Simulation summary

vdW-DF run on Ge5Sb3 [Pm-3m] finished: volume = 26.1 Å³ per atom
TPSSh run on Sr2ScNbO6 [R-3] finished: theoretical band gap = 4.10 eV